crystal & space group & system & theory & remark & result \\
\hline
plumbous oxide & - & Al$_{Pb}$ defect in a sheet, dopant: Al, 6.25% & r2SCAN & - & WF 2.09 eV \\
ordered Hf$_{0.5}$Ti$_{0.5}$C & R-3m, no. 166 & B$_{C}$ defect, 1 in every 14 substituted & AM05 & doubtful: it includes the strain energy of another functional's geometry & ΔE$_{sub}$ 1.06 eV \\